At the r2SCAN+U+rVV10 level, KLiFeCl4 (space group #4) shows a ΔE to next VB (same spin) of 0.62 eV. According to r2SCAN+rVV10, CdAsSe2Cl (space group #12) has an average atomic basin volume of cadmium from Bader analysis of 17.1 Å^3, an average atomic basin volume of arsenic from Bader analysis of 20.4 Å^3, an average atomic basin volume of selenium from Bader analysis of 27.7 Å^3 and an average atomic basin volume of chlorine from Bader analysis of 31.9 Å^3. At the DFT-r2SCAN level, ordered Hf0.25Ti0.75Ga (space group #51) shows a formation enthalpy of -0.5 eV/atom. At the DFT-r2SCAN level, ScCuAs2 (space group I4/mmm) shows an EFG tensor eigenvalue Vzz for Sc of 1.28 ×10²¹ V/m², a scandium electric field gradient (EFG) asymmetry parameter of 0.00, a Sc quadrupolar coupling constant CQ (absolute value) of 6.80 MHz, a Sc NQR frequency ν_NQR (highest line) of 1.46 MHz, an EFG tensor eigenvalue Vzz for Cu of 0.94 ×10²¹ V/m² and a copper electric field gradient (EFG) asymmetry parameter of 0.00. According to r2SCAN+U+rVV10, Fr2CrI4 (space group #139) has a N_3d(EF) of Cr in states/(eV·Cr atom) of 0.43 and a N_5p(EF) of I in states/(eV·I atom) of 0.066. At the DFT-r2SCAN level, YCu3Pt4O12 (space group #204) shows a d(log moment)/d(log volume) of 0.35 and a bulk modulus (K) of 230 GPa. According to r2SCAN+rVV10, C4H14CdCl4N2 (space group P21/c) has an occupation n_2p per C atom of 3.0, an occupied C 2p band center relative to the valence band maximum of -4.23 eV, an occupation n_3p per Cl atom of 5.7 and an occupied Cl 3p band center relative to the valence band maximum of -1.05 eV. At the r2SCAN+U level, Cu3Ni4NbO12 (space group #8) shows an atomic volume of 9 Å³/atom. At the r2SCAN+U+rVV10 level, FeHCl4 (space group #11) shows a formation enthalpy of -0.8 eV/atom. At the DFT-r2SCAN level, Y3Co4Ni2 (space group P-6m2) shows a ρλ product along the least favorable axis of 71.2 ×10⁻¹⁶ Ω m² and a charge-current spin polarization Pj of 10 %. According to r2SCAN+rVV10, Y4RuTe3 (space group #65) has a N_4d(EF) of Y in states/(eV·Y atom) of 0.87, a N_4d(EF) of Ru in states/(eV·Ru atom) of 0.33, a N_5s(EF) of Te in states/(eV·Te atom) of 0.007 and a N_5p(EF) of Te in states/(eV·Te atom) of 0.099. At the DFT-r2SCAN level, CaIr2Sn2 (space group #129) shows a G of 28.4 GPa, an E-modulus of 79.1 GPa, a Poisson's ratio of 0.39, a density ρ of 10.3 g/cc, a bulk modulus (K) of 120 GPa and an elastic anisotropy (universal index) of 0.36. At the r2SCAN + SOC level, Ti2V11 (space group R-3m) shows a μ_orb of Ti (spins ∥ c) of -0.007 μB and a mL(Ti) with spins along the a direction of -0.006 μB. At the DFT-r2SCAN level, Ba2AmSbO6 (space group #148) shows an occupation n_5s per Sb atom of 0.7, an occupied Sb 5s band center relative to the valence band maximum of -9.47 eV, an occupation n_5p per Sb atom of 1.1, an occupied Sb 5p band center relative to the valence band maximum of -6.29 eV, an occupation n_2p per O atom of 5.0 and an occupied O 2p band center relative to the valence band maximum of -4.00 eV. At the DFT-r2SCAN level, Mg3Ag2In (space group #123) shows an optical reflectivity R at 450 nm of 79 %, an optical reflectivity R at 550 nm of 86 %, an optical reflectivity R at 633 nm of 85 % and an optical reflectivity R at 650 nm of 84 %. According to DFT-r2SCAN, ordered Ba0.5Sr0.5 (space group #65) has an energy width ΔE of the hyperbolic window of 0.00 eV and an average interband contribution to Im(ε) in the 800–2500 nm range of 22. At the DFT-r2SCAN level, NbNiRuZn (space group #216) shows an imaginary part of the interband dielectric function at 0.5 eV of 57, an imaginary part of the interband dielectric function at 0.75 eV of 18, an imaginary part of the interband dielectric function at 1 eV of 17, an imaginary part of the interband dielectric function at 1.25 eV of 21, an imaginary part of the interband dielectric function at 1.5 eV of 32 and an imaginary part of the interband dielectric function at 2 eV of 28. At the r2SCAN + SOC level, US2O9 (space group #2) shows a spin-splitting energy ΔE (VB) of 0.00 meV, a valence-band spin-splitting coefficient α of 0.00 eV Å, a conduction-electron spin splitting of 0.00 meV and a coefficient α of the linear-in-k spin splitting in the conduction band of 0.00 eV Å. According to r2SCAN + SOC, tungsten(IV) selenide (WSe2) (space group #187) has a spin-splitting energy ΔE (VB) of 0.00 meV and a conduction-electron spin splitting of 82 meV. According to r2SCAN+rVV10, KAg2TaSe4 (space group #40) has an electron effective mass mn* (density of states) of 2.4 m_0, a NC (300 K) of 9.2e+19 cm⁻³, a gap to the next-higher conduction band of 0.10 eV, an effective mass of holes of 1.4 m_0, a hole density-of-states effective mass of 2.7 m_0 and a hole effective density of states (Nv) at 300 K of 1.1e+20 cm⁻³. According to r2SCAN+rVV10, Cs3Sc2NpSe6 (space group #12) has an EFG tensor eigenvalue Vzz for Sc of 0.34 ×10²¹ V/m², a scandium electric field gradient (EFG) asymmetry parameter of 0.26, a Sc quadrupolar coupling constant CQ (absolute value) of 1.82 MHz and a Sc NQR frequency ν_NQR (highest line) of 0.387 MHz. According to DFT-r2SCAN, VMo2Si (space group #40) has a lightness (L*) of 82, a CIELAB a* (+ red, − green) of 0.00, a color parameter b* of 2 and a C* value in CIELAB color space of 2. At the r2SCAN + SOC level, Ba5Al2As6 (space group Pbam) shows a spin-splitting energy ΔE (VB) of 0.00 meV, a valence-band spin-splitting coefficient α of 0.00 eV Å, a conduction-electron spin splitting of 0.00 meV and a coefficient α of the linear-in-k spin splitting in the conduction band of 0.00 eV Å. According to DFT-HSE06, NaZnMoF6 (space group #163) has a computed bandgap of 4.2 eV. At the DFT-r2SCAN level, CuMnPtO6 (space group #163) shows a density of states at the Fermi energy including spin-orbit interaction of 0.27 per eV per atom and an E_coh (SOC) of 4.21 eV/atom. At the r2SCAN+U level, Cs2NpF6 (space group #164) shows a net spin moment of 0.3 μB/atom. At the r2SCAN+rVV10 level, C28H20N6 (space group P-1) shows an electron effective mass along a of 1.9 m_0. According to r2SCAN + SOC, Na3GeTe3 (space group #14) has a spin-splitting energy ΔE (VB) of 0.00 meV, a valence-band spin-splitting coefficient α of 0.00 eV Å, a conduction-electron spin splitting of 0.00 meV and a coefficient α of the linear-in-k spin splitting in the conduction band of 0.00 eV Å. According to DFT-HSE06, Ba3NiON2 (space group #123) has a computed lowest direct bandgap of 1.96 eV. According to DFT-r2SCAN, ScNi5As (space group #123) has an atomic volume of 13 Å³/atom. At the r2SCAN+rVV10 level, TaNb2Te6 (space group #12) shows a bulk elastic modulus of 42 GPa. At the DFT-r2SCAN level, RbNiPu2S4 (space group #63) shows a Drude plasma energy ħΩ_p of 1.10 eV, an RMS Fermi velocity of 1.84 ×10⁵ m/s, a ρ·λ of 77.3 ×10⁻¹⁶ Ω m², a lowest free-carrier plasma energy of 0.61 eV, a maximum plasma frequency of 1.39 eV and a resistivity × MFP along the best axis of 48.0 ×10⁻¹⁶ Ω m².